First-principles data

## tetragonal CuCd2GaSe4 [I-42m, No. 121]
DD-RSH-CAM with spin-orbit coupling results
theoretical band gap: 1.76 eV

## Cu2HgSnSe3S [Cm], interstitial Be
the study of a defect (r2SCAN, against HSE06's band edges) results
ΔE_f of the defect at midgap under optimal growth conditions for its formation: 2.10 eV
interstitial formation energy at mid-gap (elemental reference): 0.36 eV

## cubic TiV2O4 [Fd-3m, No. 227]
HSE06 results
theoretical band gap: 2.18 eV

## rhombohedral Y3AlO6 [R-3, No. 148]
HSE06 results
theoretical band gap: 6.39 eV